Compound & Space group & Functional & Result \\
\hline
CaAcSnN3 & Pmmn & DFT-r2SCAN & mean Ca Bader volume 12.8 Å³; mean Ac Bader volume 21.8 Å³; mean Sn Bader volume 14.5 Å³; mean N Bader volume 16.8 Å³ \\
Sc6MgRh5 & Immm & DFT-r2SCAN & mean Sc Bader volume 10.8 Å³; mean Mg Bader volume 7.0 Å³; mean Rh Bader volume 27.0 Å³ \\
SnNbLa & P4/nmm & DFT-r2SCAN & mean La Bader volume 26.9 Å³; mean Nb Bader volume 20.8 Å³; mean Sn Bader volume 32.6 Å³ \\
NbCr & Pm-3m & DFT-r2SCAN & mean Nb Bader volume 15.9 Å³; mean Cr Bader volume 14.1 Å³ \\